Calculated properties

Within rev-vdW-DF2, Rh(CH2CHCH2)(CO)2 adsorbed on Si-terminated MnP-type RhSi(011) (axes b < a < c) precovered with 3.8 CH2CHCH2 per nm² (simulation cell of 1.58 nm² in the surface plane) (remark: the layer has a lower arrangement that the search missed) is found to have a shortest interfacial Rh–Si bond, adsorbate Rh to surface Si of 2.44 Å, a shortest bond from adsorbate Rh to surface Rh of 2.73 Å, a shortest interfacial C–Si bond, adsorbate C to surface Si of 1.94 Å, a shortest interfacial C–Rh bond, adsorbate C to surface Rh of 2.02 Å, a maximum Rh–C bond distance in the adsorbate of 2.31 Å and a longest carbon-carbon bond length in the adsorbate of 1.50 Å.